First-principles data

Q: What does binary-encounter-Bethe (BEB) theory on Hartree-Fock orbitals with an ωB97M-V threshold give for gaseous SiH2I (name: iodosilyl radical) (remark: this method missed its lab check)?
A: The maximum total electron-impact ionization cross section is 9.59 Å².